Simulation summary

DFT-r2SCAN run on rhombohedral Mn3Mo2Si (No. 166) finished: K0 = 171 GPa
DFT-r2SCAN run on WPd4Pt4 (I4/mmm) finished: K0 = 238 GPa
DFT-r2SCAN run on hexagonal RhCo3Sc2 (No. 194) finished: K0 = 147 GPa
DFT-r2SCAN run on Mg3NbRh4 (Pmmm) finished: K0 = 143 GPa